Computed values

K4RhO5 in No. 79 | r²SCAN | effective mass of conduction electrons within the a–b plane: 32 m0
Co2MoAl in P4/mmm | r²SCAN | log-log slope of magnetic moment versus volume: 3.52 | bulk modulus of elasticity: 165 GPa
RbGdP4O12 in No. 14 | r²SCAN | Rb-site Vzz: -3.44 ×10²¹ V/m² | Rb quadrupolar asymmetry parameter ηQ: 0.50 | Rb quadrupolar coupling constant CQ (absolute value): 11.1 MHz | highest-frequency Rb NQR line: 5.77 MHz | Gd-site Vzz: 10.4 ×10²¹ V/m² | Gd quadrupolar asymmetry parameter ηQ: 0.89
LiSr4Si4N8F in No. 104 | r²SCAN | elastic shear modulus: 88.7 GPa | elastic modulus: 217 GPa | lateral contraction ratio ν: 0.23 | calculated density: 4.18 g cm⁻³ | bulk modulus of elasticity: 131 GPa | universal anisotropy index A^U: 0.18
Ga2BiAs in No. 160 | HSE | calculated electronic band gap Eg with SOC included: 0.00 eV
Ta4AuC2S in P-6m2 | r²SCAN | unscreened plasma frequency: 3.99 eV | r.m.s. Fermi speed: 5.65 ×10⁵ m/s | electrical resistivity times electron MFP: 18.4 ×10⁻¹⁶ Ω m² | ħω_p,min: 2.72 eV | ħω_p (max): 4.49 eV | product of resistivity and electron mean free path along the most favourable axis: 14.5 ×10⁻¹⁶ Ω m²
CsBaNiCl6 in I-4m2 | r2SCAN+U+rVV10 | magnetic moment per atom: 0.11 μ_B/atom
Ba11Cd8Bi14 in C2/m | HSE | calculated electronic band gap Eg with SOC included: 0.00 eV
C16H30CrO4P2 in No. 2 | r2SCAN+rVV10 | calculated energy gap: 3.51 eV
ordered In0.5Al0.5S in No. 12 | r2SCAN+rVV10 shifted to the HSE06 gap | refractive index extrapolated to infinite wavelength: 2.74 | ε_inf: 7.53 | RI at 589 nm: 2.96 | long-wavelength birefringence: 0.502 | birefringence at 589 nm: 0.527 | E_onset (direct absorption, α = 1/μm): 1.55 eV
Ag2Cu2TeO6 in No. 12 | HSE | calculated energy gap: 2.29 eV
FeNiP in No. 129 | r²SCAN | calculated density: 7.09 g cm⁻³
CsTb(CO3)2 in No. 15 | r2SCAN shifted to the HSE06 gap | refractive index extrapolated to infinite wavelength: 1.67 | ε_inf: 2.79 | RI at 589 nm: 1.69 | long-wavelength birefringence: 0.093 | birefringence at 589 nm: 0.097 | Abbe coefficient: 60
Nb2SiS10 in No. 18 | HSE | calculated energy gap: 1.14 eV
Y3GeTe2 in No. 71 | r2SCAN+rVV10 | volume per atom: 27.9 Å3/atom
C15H11IO2S in No. 2 | r2SCAN+rVV10 | volume per atom: 10.9 Å3/atom